Simulation summary

DFT-PBE gives tetragonal MnPd2Sb in P4/mmm (antiferromagnetic order between adjacent (100) planes) a theoretical bandgap energy of 0.00 eV. DFT-PBEsol gives hexagonal AgO2Y in P63/mmc a theoretical bandgap energy of 2.43 eV. DFT-PBEsol predicts that rhombohedral Al2C3Nb5 in R-3m (+2.25% (0001) biaxial strain, out-of-plane dimension fixed) has a theoretical bandgap energy of 0.00 eV. HSE06@PBE predicts that monoclinic BiNaP2Se6 in P21 (+1% (001) biaxial strain, out-of-plane dimension fixed) has a theoretical bandgap energy of 2.47 eV.